| compound | space group | theory | mean atomic volume [Å³/atom] |
|---|---|---|---|
| Hf1 W3 Zr3 | P6mm | DFT-r2SCAN | 19.6 |
| Au1 Cs3 In6 | Pm-3m | DFT-r2SCAN | 38.9 |
| C1 Ga1 Ge1 O6 | P-1 | r²SCAN+rVV10 | 11.6 |
| Ge1 Ir1 Li2 O6 | P2/c | DFT-r2SCAN | 10.0 |